The (101) surface of Ti5Te4 in I4/m (13.8 Å film) was studied in r2SCAN+SOC, where its electronic DOS in a window of about ±0.2 eV centered on the Fermi energy equals 0.874 states/eV per atom.
Within LDA, a neutral Tl-on-Te antisite (8-fold site) in Tl5Te3 in I4/mcm (32-atom cell) is found to have an electronic DOS in a window of about ±0.4 eV centered on the Fermi energy of 0.231 states/eV per atom.
Al15GeC8O8 in R-3m was studied in HSE, where its calculated largest gap near EF equals 1.284 eV and its calculated occupied-unoccupied gap equals 0.000 eV.
HgZn3STe3(11-20) in No. 156 (thickness t = 6.4 Å) was studied in GGA-PBEsol, where its ionization potential (IP) equals 5.43 eV.
A neutral Y vacancy in NaYCoWO6 in P21 (40-atom cell) was studied in HSE (remark: doubtful), where its calculated largest gap near EF equals 1.444 eV.
Cu on the Zn site (CuZn) (5-fold site) in Sr2ScPt4Zn3 in No. 21 (1 in every 9 substituted) was studied in optB88-vdW, where its electronic DOS in a window of about ±0.4 eV centered on the Fermi energy equals 0.437 states/eV per atom.
Within GGA-PBEsol, Y on the La site (YLa) in La2Zn4GaAl3 in No. 21 (1 in every 6 substituted) is found to have an electronic DOS in a window of about ±0.4 eV centered on the Fermi energy of 0.303 states/eV per atom.
Within HSE, K2NaScF6(100) in No. 87 (thickness t = 11.9 Å) is found to have a mean nearest-neighbour distance of 2.132 Å, a film thickness measured between the outermost atomic centers of 11.22 Å and a smallest interatomic separation of 1.927 Å.
Within optB86b-vdW, a neutral N interstitial in Mg2FeO4 in I41/amd (28-atom cell) is found to have an electronic DOS in a window of about ±0.4 eV centered on the Fermi energy of 0.290 states/eV per atom, an electron spin polarization in an energy window around EF of 34.95 %, a net μ_spin per cell of 18.5 Bohr magnetons and a highest spin moment of any atom of 3.827 Bohr magnetons.
Zn on the Ga site (ZnGa) in W3Ga in No. 223 (1 in every 8 substituted) was studied in r²SCAN, where its electronic DOS in a window of about ±0.4 eV centered on the Fermi energy equals 0.346 states/eV per atom.
Within r²SCAN, a neutral Yb vacancy in YbPb in P4/mmm (32-atom cell) is found to have an average nearest-neighbor outward relaxation at the defect site of -0.066 Å and a largest displacement magnitude among host-lattice atoms of 0.208 Å.
Within MACE-MPA-0 (machine-learned potential), a neutral Pd vacancy (next to 4 Co, 4 Fe and 4 Pd) in Fe2Co3Pd3 in P-4m2 (32-atom cell, from the pure elements) is found to have a defect formation energy of 1.67 eV.
Within GGA-PBEsol, a neutral vacant Mo site (VMo) (site 1 of 2) in Ta3Mo2Cr3N4 in No. 99 (48-atom host supercell) is found to have an electronic DOS in a window of about ±0.4 eV centered on the Fermi energy of 0.474 states/eV per atom, an electron spin polarization in an energy window around EF of 9.94 %, a net μ_spin per cell of 6.866 Bohr magnetons and a highest spin moment of any atom of 1.807 Bohr magnetons.
Mg2Cd2STe3(010) in No. 8 (thickness t = 4.4 Å) was studied in HISS, where its calculated min. direct gap equals 3.623 eV.
As substituting for S (2-fold site) in SrB2S4 in R-3 (1 in 24) was studied in r²SCAN (remark: doubtful: it includes the strain energy of another functional's geometry), where its substitution energy E_sub equals 2.71 eV.
Within r2SCAN+D3(BJ)-ATM, a 2D sheet of In2Te5 (diindium pentatelluride) in No. 12 (1-layer-thick film) is found to have an ionization potential (IP) of 5.21 eV.
Within r2SCAN+D3(BJ)-ATM, AgZn4(110) in No. 87 (thickness t = 4.3 Å) is found to have a calculated energy band gap of 0.00 eV.
Within r²SCAN, TaNbMoMn(110) in No. 99 (thickness t = 13.2 Å) (remark: doubtful: the cells may be in different spin or electronic states, so their differences needn't come from the stated change) is found to have a mean nearest-neighbour distance of 2.623 Å, a film thickness measured between the outermost atomic centers of 11.18 Å and a smallest interatomic separation of 2.473 Å.
Within MACE-MPA-0 (machine-learned potential), Li4Cd2Si2SeS5Te2 in No. 1 is found to have a B0 of 33 GPa.
The neutral H interstitial (H_i) in Rb2Pt3S4 in No. 69 (36-site supercell, all Δμ = 0 relative to the elemental phases) was studied in r2SCAN+D3(BJ), where its defect formation energy equals 1.57 eV.
Within GGA-PBEsol, Pt on the Ni site (PtNi) (site 1 of 2) in Ni3Al2 in No. 43 (1 in every 18 substituted) is found to have an electronic DOS in a window of about ±0.4 eV centered on the Fermi energy of 0.629 states/eV per atom.
Pb8Mg2TeS5Se4 in Amm2 was studied in HSE, where its V/N equals 27.3 Å³ per atom.
Within r2SCAN+SOC, TaMo6(11-20) in No. 148 (thickness t = 17.6 Å) is found to have an electronic DOS in a window of about ±0.2 eV centered on the Fermi energy of 0.674 states/eV per atom.
Experimentally, bulk In0.5Ga0.5As (alloy, F-43m) has a band gap of 0.75 eV. Within HSE, ordered In0.5Ga0.5As(100) in No. 115 (thickness t = 18.7 Å) is found to have a calculated min. direct gap of 1.084 eV.
ordered GaP0.6Sb0.4(100) in No. 44 (thickness t = 8.1 Å) was studied in HSE, where its electron affinity equals 3.80 eV.
Ta on the Ni site (TaNi) in Cu3Au-type PtNi3 (1 in every 24 substituted) was studied in r²SCAN, where its substitution energy E_sub equals -1.34 eV.
Within r2SCAN+rVV10, Ru on the Ge site (RuGe) in orthorhombic germanium(II) sulfide in No. 62 (1 in every 16 substituted) is found to have a unit cell dimension a of 10.17 Å, a lattice parameter b of 3.564 Å, a lattice parameter c of 4.516 Å, an average distance from the impurity site to the 3 nearest atoms of 2.368 Å and a ΔV_atom/V_atom of -3.446 %.
Within r²SCAN, Na2CdSiSe4(100) in No. 121 (thickness t = 11.2 Å) is found to have a surface energy σ of 0.22 J/m².
KHI2 in No. 140 was studied in MACE-MPA-0 (machine-learned potential), where its E_f equals -0.89 eV atom⁻¹.
Ca2Cd2P3 in No. 12 was studied in PET-OMAD-S (machine-learned potential), where its V/N equals 21.5 Å³ per atom.
A (101) film of Ta4PtNi (about 8 Å thick) was studied in HSE, where its E_vac − EF equals 4.42 eV.
Within r2SCAN-L, a neutral vacant Zn site (VZn) (site 2 of 2) in NbPt12Zn3 in No. 123 (32-atom host supercell) is found to have an electronic DOS in a window of about ±0.4 eV centered on the Fermi energy of 0.733 states/eV per atom.